{"compound": "HfNbS4", "space_group": "P-3m1, No. 164", "system": "neutral missing sulfur atom (next to 3 Hf), 24-atom cell, from the pure elements", "method": "r²SCAN", "remark": "doubtful: it includes the strain energy of another functional's geometry", "formation enthalpy [eV]": 3.90}
{"compound": "SnGeSi4O12", "space_group": "C2, No. 5", "method": "HSE03", "remark": "doubtful: it includes the strain energy of another functional's geometry", "formation energy referenced to the C2 phases of GeSi2O6 and SnSi2O6 [meV atom⁻¹]": 2.570}
{"compound": "BeZnSe2", "space_group": "P3m1, No. 156", "system": "neutral beryllium on the zinc site, 36-atom cell, from the pure elements", "method": "PW91", "remark": "doubtful: it includes the strain energy of another functional's geometry", "formation enthalpy [eV]": -0.31}
{"compound": "BiSb3SeTe5", "space_group": "Cm, No. 8", "method": "MACE-MPA-0+D3(BJ) (machine-learned potential)", "ΔH_f [eV per atom]": -0.18}
{"compound": "NiPS", "space_group": "P213", "system": "Br substituting for S, 1 in 8", "method": "GGA-PBE", "substitution energy [eV]": 1.26}
{"compound": "GdInN2", "space_group": "R-3m, No. 166", "method": "GGA-PBE", "ΔH_f [eV per atom]": -0.66}
{"compound": "o-hafnia", "space_group": "Pca21, No. 29", "system": "(0 1 0) surface, 5.0 Å film", "method": "HSE06@PBE", "CBM depth below vacuum [eV]": 3.07, "experiment": "HfO2 (phase not stated): electron affinity 2.7 eV"}
{"compound": "gold (Au)", "space_group": "Fm-3m, No. 225", "system": "(1 1 1) surface, 21.2 Å film", "method": "revPBE+D3(BJ)", "remark": "doubtful: it includes the strain energy of another functional's geometry", "surface energy γ [J/m2]": 1.80, "experiment": "Au (fcc, Fm-3m): mean surface energy 1.4 J/m²"}
{"compound": "CoPtNi2Si4", "space_group": "P21/m, No. 11", "method": "r²SCAN", "remark": "doubtful: it includes the strain energy of another functional's geometry", "ΔH_f [eV per atom]": -0.52}
{"compound": "CuGaSeTe", "space_group": "Cc", "system": "(010) surface, 4.2 Å film", "method": "RPBE", "remark": "doubtful: it includes the strain energy of another functional's geometry", "surface energy γ [J/m2]": 0.18}
{"compound": "CSi3", "space_group": "P3m1, No. 156", "method": "optB88-vdW", "D(E) averaged from about 0.2 eV below to about 0.2 eV above E_F [states/eV per atom]": 0.176, "Fermi-surface average of v_F [10⁵ m/s]": 4.512}
{"compound": "rock-salt AgCl", "space_group": "Fm-3m", "system": "(110) surface, 21.2 Å film", "method": "HSE06@PBE", "CBM depth below vacuum [eV]": 4.20, "experiment": "AgCl (Fm-3m): electron affinity 3 eV"}